DFT results

r2SCAN+rVV10 gives the reaction O-H* + MoCl5 → O-MoCl4* + HCl at a full inhibitor layer of iodoethane (bound by EtI + H* → C2H5* + HI; 4.5 per nm²) on OH-terminated amorphous Al2O3 (7.2 OH nm⁻²) (1.11 nm² cell) (remark: not checked against measurements; from a constrained structure, not a true saddle; one patch of a glass that a learned potential made; the slab has a lower form) an ETS relative to the separated reactants of 0.30 eV, a surface reaction barrier starting from the adsorbed state of 1.59 eV and an inhibitor-induced shift in transition-state energy (inhibited minus uninhibited surface, each at its best site) of 1.61 eV.
HSE06-D3(BJ)//r2SCAN+rVV10 gives the reaction O-H* + Ru(chd)(CO)3 → O-Ru(CO)3(chd·H)* (Ru(chd)(CO)3 = tricarbonyl(1,3-cyclohexadiene)ruthenium) at a full inhibitor layer of bis(dimethylamino)dimethylsilane (bound by SiMe2(NMe2)2 + H* → SiC4H12N* + C2H7N; 0.7 per nm²) on methylated a-SiO2 representing SiOCH, with surface densities of 2.8 nm⁻² for Si-CH3 and 1.4 nm⁻² for OH (1.45 nm² cell) (remark: not checked against measurements; from a constrained structure, not a true saddle; one patch of a glass that a learned potential made; the slab may have a lower form) an ETS relative to the separated reactants of 2.86 eV, a surface reaction barrier starting from the adsorbed state of 3.56 eV and an inhibitor-induced shift in transition-state energy (inhibited minus uninhibited surface, each at its best site) of 2.27 eV.
optB88-vdW//r2SCAN+rVV10 predicts that the reaction Ru(EtCp)2 → C14H17Ru* + H* (by C-H scission; Ru(EtCp)2 = bis(ethylcyclopentadienyl)ruthenium) at a full inhibitor layer of 1,3-dimethylimidazol-2-ylidene (bound by IMe → C5H7N2* + ½ H2; 3.8 per nm²), less one molecule per cell, on bare Ru(0001) slab (1.57 nm² cell) (remark: not checked against measurements) has an ETS relative to the separated reactants of 0.19 eV, a surface reaction barrier starting from the adsorbed state of 1.38 eV, an inhibitor-induced shift in transition-state energy (inhibited minus uninhibited surface, each at its best site) of 1.86 eV and a reaction energy to the adsorbed products, relative to the separated reactants of -0.40 eV.
rev-vdW-DF2//r2SCAN+rVV10 predicts that the reaction [C4H7O2]* + HfCl4 → Cl* + [C4H7O2]HfCl3 at a full inhibitor layer of butanoic acid (bound by nPrCOOH + NH2* → C4H7O2* + NH3; 4.3 per nm²), less one molecule per cell, on a-Si3N4 with 4.3 NH2/nm² and 4.3 NH/nm² (1.16 nm² cell) (remark: not checked against measurements; an unconfirmed saddle; its edge-sharing tetrahedra may be unusually reactive; one patch of a glass that a learned potential made; the slab has a lower form) has an ETS relative to the separated reactants of 0.57 eV and a surface reaction barrier starting from the adsorbed state of 1.80 eV.
optB88-vdW//r2SCAN+rVV10 gives the reaction Hf(NEtMe)4 → HfC12H32N4(H)* (in which the surface's O-H bond parts, with what it took from the surface in brackets; Hf(NEtMe)4 = tetrakis(ethylmethylamido)hafnium) at a full inhibitor layer of trimethoxy(propyl)silane (bound by Si(nPr)(OMe)3 + H* → SiC5H13O2* + CH4O; 2.5 per nm²), less one molecule per cell, on OH-terminated amorphous HfO2 (6.7 OH nm⁻²) (1.19 nm² cell) (remark: not checked against measurements; one patch of a glass that a learned potential made) an ETS relative to the separated reactants of -0.85 eV, an inhibitor-induced shift in transition-state energy (inhibited minus uninhibited surface, each at its best site) of 0.89 eV and a reaction energy to the adsorbed products, relative to the separated reactants of -1.12 eV.
r2SCAN+rVV10 predicts that the reaction MeSO3H → CH3O3S* + H* (by C-H scission; MeSO3H = methanesulfonic acid) on bare W(110) slab (1.13 nm² cell) (remark: this method missed its lab check on barriers; a lower path may exist) has an ETS relative to the separated reactants of -0.63 eV.
rev-vdW-DF2//r2SCAN+rVV10 gives the reaction [C4H9S]* + RuO4 → [C4H9S]ORuO3* at a full inhibitor layer of butanethiol (bound by BuSH → C4H9S* + ½ H2; 5.6 per nm²) on bare TiN(100) (1.78 nm² cell) (remark: not checked against measurements; the reference layer relaxed to a lower form; the top may be a constrained point on the way into the layer) an ETS relative to the separated reactants of 0.82 eV.
optB88-vdW//r2SCAN+rVV10 gives the reaction [C2H5O]* + HfCl4 → Cl* + [C2H5O]HfCl3 at a full inhibitor layer of ethanol (bound by EtOH → C2H5O* + ½ H2; 5.9 per nm²) on bare Mo(110) slab (1.54 nm² cell) (remark: not checked against measurements; the top may be a constrained point on the way into the layer) an ETS relative to the separated reactants of 0.44 eV.